PBEsol ΔSCF on r2SCAN+rVV10 geometries gives a Hf atom (bonded to 4 O, and to 2 O of the surface) of intact adsorbed Hf(OtBu)4 on monoclinic HfO2(-111) hydroxylated to 2.3 bridged and 2.3 terminal OH groups/nm² (adsorbed at a surface density of 0.57 × 10¹⁴ per cm²) (remark: not checked against measurements; less sure for a transition metal in a compound) a core-level Hf 4f7/2 binding-energy shift (relative to Hf bonded to 4 O in gaseous Hf(OtBu)4) of 0.23 eV.

r2SCAN predicts that vacancy-mediated Fe diffusion in tantalum mononitride (space group P-62m, #189) (Ta sublattice, paired with V_Ta, rich limits at the elemental references or the onset of spontaneous vacancy formation, other compounds not considered) (remark: this method missed its lab check; may not be converged with the cell's size; diffusion in real samples may be far faster) has a Ta-rich activation energy for diffusion via equilibrium vacancies of 6.66 eV and a N-rich activation energy for diffusion via equilibrium vacancies of 3.96 eV.

r2SCAN-D4/SMD//B3LYP-D4 predicts that HF attack on a SiH2(GeH3)-GeH3 cluster representing SiGe with Si–Ge bond rupture in aqueous medium (1 explicit waters beyond the reactants, c(etchant) = 1 mol/L, associative) (remark: this method missed its lab check; no saddle was found, so a constrained structure stands in for it; in ωB97M-V/SMD it lies below a neighboring minimum, so is no barrier from that side) has a free energy of TS1 (Si–F formation with H transfer) relative to the isolated reactants at 25 °C of 124.8 kJ mol⁻¹.

harmonic transition-state theory on optB88-vdW//rev-vdW-DF2 predicts that CH3CH2I* → C2H5* + I* on Ir(111) precovered with 7.8 CO/nm² (simulation cell of 1.03 nm² in the surface plane) (remark: the same calculation in rev-vdW-DF2 missed its lab check on clean surfaces' barriers; the barrier may be too high, as the path starts above the reactants' lowest state; the layer rearranges into a higher form than its reference, and a lower one may exist; any barrier to entering the layer is left out; further bonds break past the saddle) has a log10 of the reactive sticking coefficient at 300 °C, neglecting site blocking by the layer of -3.9.

r2SCAN ΔSCF on r2SCAN+rVV10 geometries predicts that an O atom (bonded to H and O, and to Ti of the surface; donating an H bond to O) of intact adsorbed H2O2 on bare (101) surface of anatase TiO2 (adsorbed at a surface density of 0.86 × 10¹⁴ per cm²) (remark: not checked against measurements) has an O 1s initial-state CLS relative to the O bonded to H and O in the free H2O2 molecule of 1.27 eV.

RPBE on r2SCAN geometries gives the recoil ejection of I from the surface of (2×1)-reconstructed Si(100) surface with one H per dimer atom, of which 5.1 per nm² are then replaced with I (iodine at the very top of the slab, attached through 1 I–Si bond, recoiling perpendicularly outward, 0 K, 1.18 nm² cell) (remark: the same calculation in r2SCAN missed its lab check on differences between elements' cohesive energies) an energy required to fully detach neutral I without re-optimisation of any atomic positions of 2.48 eV.

r2SCAN+rVV10//rev-vdW-DF2 predicts that the reaction BH3* → BH2* + H* on Ru(0001) precovered with 11.8 O per nm² (1.02 nm² cell) (remark: the same calculation in rev-vdW-DF2 missed its lab check on clean surfaces' barriers) has an E_a from the adsorbed reactant of 0.14 eV, a reverse activation barrier from the separately adsorbed products of 0.19 eV and a transition-state destabilization relative to the clean surface, both energies referenced to the gas (positive = less stable) of 1.43 eV.

r2SCAN+rVV10//rev-vdW-DF2 predicts that the reaction Rh(Cp)* → Rh(cyclo[CCHCHCHCH])* + H* on Si-terminated MnP-type RhSi(011) (axes b < a < c) precovered with 15.2 Si per nm² (simulation cell of 1.58 nm² in the surface plane) (remark: the same calculation in rev-vdW-DF2 missed its lab check on clean surfaces' barriers; the surface itself rearranges; it binds differently on the clean surface) has a transition-state destabilization relative to the clean surface, both energies referenced to the gas (positive = less stable) of -0.59 eV.

r2SCAN ΔSCF gives an O atom (neighbours Zn at 1.91 Å (which has 4 O), Zn at 1.93 Å (4 O), In at 2.02 Å (5 O)) in amorphous indium-zinc oxide (1:5 In:Zn) (defect-free, melt-quenched sample 6) (remark: not checked against measurements; a learned potential made the glass) an O 1s core-level shift (CLS) from the mean O binding energy in the pristine film of -0.57 eV.

r2SCAN + transition-state theory with a kT/h prefactor predicts that a near-interface oxygen vacancy in the a-Al2O3/ZnO(11-20) stack (5.5 Å into the ZnO from interface 1, total charge +2, reaction: H in the O vacancy + H on a nearby anion → the vacancy + H2) (remark: one path at one site in one model; the reactants have a lower arrangement; not checked against measurements) has an order of magnitude, log10(k/s⁻¹), of the forward rate with zero-point vibrational energy correction at 125 °C of 1.1 and an order of magnitude, log10(k/s⁻¹), of the forward rate with zero-point vibrational energy correction at 400 °C of 6.1.

PBEsol on r2SCAN+rVV10 geometries gives a free-standing (0001) film of 6 cation layers cut from wurtzite (P63mc) ZnO (2×2 cell, with 3 × (OH⁻ added on the positive face and H⁺ added on the negative face) per 36 Å² cell) (remark: not checked against measurements; unsure, as the film's gap is nearly or fully closed in r2SCAN+rVV10; includes the effect of the field from its faces' net charge; the bare film is only metastable) a ΔE_rxn per pair of charges added to the faces (clean-slab reference, H2O consumed, exothermic if negative) of -1.364 eV.

LAK on r2SCAN geometries predicts that a Ga atom (bonded to 4 O at 1.86 to 1.89 Å) in amorphous indium-gallium oxide (2:1 In:Ga) (defect-free, melt-quenched sample 7) (remark: such values missed their lab check; a learned potential made the glass) has a ⁷¹Ga quadrupole coupling C_Q (eQV_zz/h) of -15.5 MHz.

transition-state theory on RPBE with r2SCAN+rVV10's prefactor predicts that one Ni adatom on the Cu(100) surface biaxially compressed by 1.5% (remark: not checked against measurements; the prefactor is assumed, and may be tenfold off) has an exchange rate per path with a surface atom at 25 °C of 0.037 s⁻¹, an exchange rate per path with a surface atom at 100 °C of 24 s⁻¹, an exchange rate per path with a surface atom at 250 °C of 39000 s⁻¹ and an exchange rate per path with a surface atom at 400 °C of 2.3e+06 s⁻¹.

rev-vdW-DF2//r2SCAN+rVV10 predicts that the reaction Zr(CH3COO)4* → Zr vacancy + Zr(CH3COO)4(g) at a top Zr atom (originally bonded to 6 F; already out on the surface, 6.4 Å from its lattice site) on fluorinated m-ZrO2(-111), F areal density 18.0 × 10¹⁴ cm⁻² (1.33 nm² cell of a rebuilt version of the surface) (remark: not checked against measurements; includes a rearrangement of the surface; the surface has many rebuilt forms, and lower ones may exist; the surface is metastable, as it has a lower form) has a desorption energy (E_des) of the etch product of 3.61 eV.

HSE06 predicts that a Si dangling bond (backed by three O) with added SH near the interface of SiO2 on Si0.75Ge0.25(110) strained to Si (a-SiO2 side of interface 2, d = 4.3 Å) (remark: one site in one model; the site was built around H, so may be tight; a lower structure may be missing; not checked against measurements) has an E_b (positive if bound) relative to an isolated SH radical at fixed charge 0 of 3.62 eV, an energy released on binding a free SH radical, E_F at the VBM of Si0.75Ge0.25 of 3.05 eV, a passivation energy relative to a free SH radical (positive for binding), mid-gap Fermi level in Si0.75Ge0.25 of 3.50 eV and a binding energy of SH (positive for bound) referenced to the free SH radical, E_F at the conduction-band minimum of Si0.75Ge0.25 of 3.62 eV.

PW6B95-D3(BJ)//ωB97X-D3(BJ) predicts that the reactant complex of the gas-phase oxygen transfer Ru(CH3)Cp(CO) + N2O → RuO(CH3)Cp(CO) + N2 (singlet) (remark: not checked against measurements) has a relative enthalpy ΔH at 298 K (isolated reactants taken as zero) of -20.7 kJ mol⁻¹.

HSE06 predicts that near-interfacial V_In defect containing 2 added H atoms, a-HfO2 on a-In2O3 (a-In2O3 side of interface 1, d = 3.0 Å) (remark: one site in one model) has a total spin magnetic moment (q = +5) of 0.00 Bohr magnetons.

r2SCAN gives a periodically ordered alloy containing 1 As_Ge per 16 Ge lattice sites in germanium (space group Fd-3m, #227) (neutral Ge15As supercell, space group F-43m, (111)[11-2] shear, all other stress components relaxed) a bond length d of the most stretched Ge–Ge pair at a shear strain of 17.5% of 2.503 angstrom, a bond length d of the most stretched Ge–Ge pair at a shear strain of 21% of 2.511 angstrom, a bond length d of the most stretched Ge–Ge pair at a shear strain of 24.5% of 2.519 angstrom, a bond length d of the most stretched Ge–Ge pair at a shear strain of 28% of 2.528 angstrom, a bond length d of the most stretched Ge–Ge pair at a shear strain of 31.5% of 2.538 angstrom and a bond length d of the most stretched Ge–Ge pair at a shear strain of 33.2% of 2.543 angstrom.

HSE06 predicts that Sr replacing In in ordered In0.125Al0.875N (space group Cm, #8) (ordered phase of the alloy) (remark: this charge state isn't settled) has a closest strontium–nitrogen distance, charge state +2 of 2.27 angstrom and an off-center displacement of Sr (charge state +2) of 0.18 angstrom.

binary-encounter-Bethe (BEB) theory on G0W0 levels//ωB97X-D3(BJ) gives gaseous SbFCl (name: chlorofluoroantimony) (remark: not checked against measurements) a total electron ionization cross section at 70 eV of 8.73 Å², a total electron ionization cross section at 100 eV of 8.43 Å², a total electron ionization cross section at 200 eV of 6.64 Å², a total electron ionization cross section at 500 eV of 3.89 Å² and a total electron ionization cross section at 1000 eV of 2.36 Å².

HSE06 band edges on the r2SCAN+rVV10 line-up gives a shorted parallel-plate capacitor made of (0001)-oriented WZ Al0.75Y0.25N and (111)-oriented, hafnium-terminated HfN electrodes (ferroelectric: 8 cation layers, single domain, ordering: zigzag minority-cation chains, electrodes: rock-salt HfN strained to the ferroelectric, interfaces: abrupt) (remark: this method missed its lab check) an n-type Schottky barrier with polarisation pointing away from the interface of 0.71 eV, an electron Schottky barrier height with polarization pointing toward the interface of 1.21 eV, a p-type Schottky barrier with polarisation pointing away from the interface of 3.33 eV and a p-type SBH (polarization into the interface) of 2.83 eV.

r2SCAN gives an H atom (neighbours Zn at 1.75 Å (which has 3 O), In at 1.88 Å (4 O); nearest O at 2.65 and 2.68 Å) at an O vacancy holding one H (charge 0; as H on metal; the missing O was bonded to 2 In and 1 Zn; nearest metals In at 2.0 Å, Zn at 2.1 Å, In at 2.6 Å, Ga at 3.2 Å and Ga at 3.3 Å) in InGaZnO4 (amorphous, quench rate = 270 K/ps) (remark: not checked against measurements; a learned potential made the glass; it may ionize in a larger cell; this form is never the stable one in HSE06) an isotropic hyperfine constant A_iso of ¹H of 13.7 MHz, a ¹H A-tensor principal value (smallest by absolute value) of 12.4 MHz, a principal value of A(¹H) with the second-largest magnitude of 12.6 MHz and an A_max(¹H) (hyperfine principal value of largest magnitude) of 16.2 MHz.

rev-vdW-DF2//r2SCAN+rVV10 predicts that the ligand transfer F* + BCl3 → Cl* + BFCl2, which hands Cl to a top Cd atom (originally bonded to 7 F) on CdF2(111) (1.50 nm² cell) (remark: r2SCAN+rVV10 missed its lab check on barriers; a barrierless path may exist; the saddle may be that of another motion) has an energy barrier from the adsorbed state of 0.08 eV, an apparent activation barrier relative to the separated reactants of -1.15 eV and a reverse activation barrier relative to the adsorbed products of 0.34 eV.

LAK on r2SCAN geometries predicts that an H atom (neighbours Zn at 1.63 Å (which has 3 O), Zn at 1.73 Å (3 O); nearest O at 2.74 and 2.84 Å) at an O vacancy holding one H (charge +1; as H on metal; the missing O was bonded to 1 Ga and 3 Zn; nearest metals Zn at 1.9 Å, Zn at 1.9 Å, Ga at 2.4 Å, Zn at 3.0 Å and Ga at 3.4 Å) in a-InGaZnO (In:Ga:Zn = 1:3:2) (remark: such values missed their lab check, which had only other elements; a learned potential made the glass; the sign means little, as η is near 1) has a NQCC C_Q for ²H of 0.044 MHz and an EFG asymmetry parameter η of 0.98.

r2SCAN on HSE06 geometries gives Cr replacing Ga in ZB gallium(III) arsenide (charge 0, spin 3/2, about C3v symmetry, nucleus: Cr with 4 As at 2.46 to 2.47 Å, part of the defect and with the most spin) a net spin within the atom's Voronoi cell of 3.418 electrons.

r2SCAN predicts that a Ga atom (bonded to 4 O; 3.00 Å from the defect) at an O vacancy holding one H (charge +1; as H on metal; the missing O was bonded to 1 In, 2 Ga and 1 Zn; nearest metals Ga at 1.8 Å, Zn at 2.2 Å, In at 2.4 Å, Ga at 3.1 Å and Zn at 3.5 Å) in a-InGaZnO (In:Ga:Zn = 2:3:1) (remark: such values missed their lab check; a learned potential made the glass; includes a lasting rearrangement of the glass; the sign means little, as η is near 1) has a ⁷¹Ga quadrupole coupling C_Q (eQV_zz/h) of -21.4 MHz and an EFG asymmetry parameter η of 0.96.

r2SCAN+rVV10 gives the reaction La-O + CH3OH → La-OCH3 + H-O of one molecule with one La-O bond in amorphous-phase La2O3 (one site picked for a low TS, d(La–O) = 2.36 Å, CN(attacked La) = 6 O, CN(leaving O) = 4 La, ∠La–O–La = 98°, 102°, 103° to the bond) (remark: this method missed its lab check on reaction energies; a learned potential made the glass; other bonds change too; the search is unsure in glasses with a metal; the molecule falls apart with no barrier; the attacked bond doesn't fully break) a net reaction energy E_rxn (reference: molecule in vacuum and empty glass matrix, negative values favorable) of -1.03 eV.

r2SCAN on HSE06 geometries gives the C-Sn pair (C(O)–Sn(Ga)) in β-gallia (space group C2/m, #12) (charge 0, spin 1/2, on the Ga site with 6 O at a mean 2.00 Å and the O site with 3 Ga at a mean 1.87 Å, about Cs symmetry, nucleus: O with 3 Ga at 1.86 to 1.95 Å, 2.99 Å from the atom with the most spin, mean of 2 alike) (remark: this charge is never the stable one) a ¹⁷O quadrupole coupling constant of 4.82 MHz and a net spin within the atom's Voronoi cell of 0.013 electrons.

transition-state theory on RPBE with r2SCAN+rVV10's prefactor gives a single Ta adatom on Mo(211) (remark: the same calculation in r2SCAN+rVV10 missed its lab check on barriers) a Γ_hop per path in the easiest direction at 25 °C of 3300 s⁻¹, a Γ_hop per path in the easiest direction at 100 °C of 190000 s⁻¹, a Γ_hop per path in the easiest direction at 250 °C of 1.9e+07 s⁻¹ and a Γ_hop per path in the easiest direction at 400 °C of 2.5e+08 s⁻¹.

PBEsol on r2SCAN geometries predicts that an extra Ta atom in amorphous Ru80P20 (relaxed from the largest voids, mean over sites) (remark: not checked against measurements; a learned potential made the glass) has an insertion energy relative to bulk Ta of -0.29 eV.

r2SCAN predicts that the Sc-vacancy pair (Sc(Al)–Vac(N)) in wurtzite aluminum nitride (space group P6_3mc, #186) (charge state +3) (remark: such values missed their lab check, which had only other elements) has an initial-state contribution to the Al 2p XPS binding-energy shift from the pristine crystal, averaged over 2 atoms 2.8 Å from the defect centre of 2.12 eV, an Al 2p initial-state CLS (binding-energy scale, perfect-crystal reference) of one atom at a distance of 3.0 Å from the defect centre of 1.75 eV and an initial-state contribution to the Al 2p XPS binding-energy shift from the pristine crystal, averaged over 2 atoms 3.3 Å from the defect centre of 1.15 eV.

r2SCAN gives one B atom captured by the P monovacancy in molybdenum phosphide (space group P-6m2, #187) (B coordinated by 6 Mo) (remark: not checked against measurements) a vacancy trapping energy of interstitial boron neglecting zero-point energy (positive when trapping is favorable) of 4.41 eV and an interstitial B–vacancy binding energy including zero-point energy (positive = attractive) of 4.42 eV.